Calculated properties

When the (110) CsCl-type AlIr surface (slab thickness = 14.8 Å) is calculated with GGA-PBEsol, the electron work function is 5.08 eV.
We ran DFT-LDA on the (10-10) surface of Pt2Al3 [P-3m1] (10.9 Å film) and found that its density of states within about 0.2 eV of the Fermi energy is 0.276 states/eV per atom.
We ran GGA-PBEsol on neutral V$_\text{Si}$ in α-MoSi$_2$ [I4/mmm, no. 139] (27 atoms/cell) and found that its density of states within about 0.4 eV of the Fermi energy is 0.377 states/eV per atom.
We ran RPBE on the (010) AlN$_5$Sc$_4$ surface [Immm, no. 71] (slab thickness = 6.7 Å) and found that its valence band maximum below the vacuum level is 3.28 eV.
We ran GGA-PBE on a neutral Se vacancy (next to 3 Mo) in WMoSe2Te2 [P3m1] (24-atom cell, from the pure elements) (remark: doubtful: it includes the strain energy of another functional's geometry) and found that its energy of formation is 3.01 eV.
We ran GGA-PBE on neutral Pt$_\text{Co}$ in CoO$_2$Pt [R$\bar{3}$m, no. 166] (28-atom simulation cell, with respect to the elemental phases) (remark: doubtful: it includes the strain energy of another functional's geometry) and found that its energy of formation is 4.28 eV.
When a neutral S-on-Zr antisite in ZrS2 [P-3m1] (under -4.5% of biaxial strain in the (0001) plane, 27-atom cell, S-rich) is calculated with PET-OMat-S+D3(BJ) (machine-learned potential), the energy of formation is 1.18 eV.
When the (110) surface of MgZnO2 [P4/mmm] (8.6 Å film) is calculated with PBEsol+U, the electron affinity (EA) is 3.31 eV.
When N$_\text{O}$ (3-fold site) in CrNa$_2$O$_4$ [Cmcm, no. 63] (12.5% N doping) is calculated with GGA-PBEsol, the M$_{tot}$ per cell is 1 Bohr magnetons and the maximum spin magnetic moment on a single atom is 0.462 Bohr magnetons.
When the (11$\bar{2}$0) N$_2$WZr surface [P$\bar{6}$m2, no. 187] (slab thickness = 3.6 Å) is calculated with GGA-PBEsol, the specific surface energy is 1.51 J m-2.
We ran r²SCAN on the (11$\bar{2}$0) AlInN$_2$ surface [P3m1, no. 156] (slab thickness = 8.3 Å) (remark: doubtful: it includes the strain energy of another functional's geometry) and found that its specific surface energy is 1.53 J m-2.
We ran r²SCAN on the (111) vacancy-ordered double perovskite Cl$_6$Cs$_2$Sn surface (slab thickness = 18.6 Å) and found that its mean NN distance is 2.724 Å, its distance between the top and bottom atomic planes of the slab is 14.93 Å and its shortest interatomic distance d$_{min}$ is 2.446 Å.
When FeAl2B6 [R-3m] is calculated with DFT-LDA (remark: doubtful: it includes the strain energy of another functional's geometry), the E$_{form}$ is -0.09 eV atom⁻¹.
We ran PBEsol+D3(BJ) on a sheet of In4TeSe2S [Pm] (2 layers) and found that its energy of cleavage is 0.49 J m-2.
We ran rev-vdW-DF2 on a freestanding sheet of FeSe [P4/nmm, no. 129] (1-layer) (remark: doubtful) and found that its E$_{form}$ is -0.20 eV atom⁻¹.
We ran SCAN on a (110) film of Mg2Si (about 11 Å thick) and found that its valence band maximum below the vacuum level is 4.09 eV.